DFT results

a-InGaZnO4 (cooling rate 3 K/ps), O atom (bonded to 4 In; 3.32 Å from the defect) at interstitial H (charge +1; as a hydroxyl; nearest metals Ga at 2.5 Å, Ga at 2.6 Å, In at 2.6 Å, In at 2.7 Å and In at 2.7 Å) by HSE06 on r2SCAN geometries (remark: such values missed their lab check; a learned potential made the glass) → C_Q(¹⁷O) 1.99 MHz